PBEsol gives trigonal Au3Pd2Cu2Al2 in P3m1 (+0.75% uniaxial strain along [0001]) a lattice constant a of 4.319 Å, a c-axis length of 8.288 Å, a ρ of 12.22 g/cm^3, an avg. NN distance r_NN of 2.582 Å, a min. Au–1NN distance of 2.562 Å and a distance from gold to the furthest atom in its first coordination sphere of 3.119 Å.

LDA gives cubic TiIr4Al in F-43m (remark: doubtful: it includes the strain energy of another functional's geometry) a heat of formation of -0.14 eV/atom.

PBE predicts that orthorhombic TaNbP2 in Imm2 (+1% uniaxial strain along [010], other dimensions held) has a ΔE vs. the undeformed cell of 1.602 meV per atom and an axial stress under uniaxial loading (tensile positive) of 3.342 GPa.

r²SCAN predicts that C15b MgCu4Sn has an electronic density of states near the Fermi level (within about 0.2 eV) of 0.143 states/eV per atom.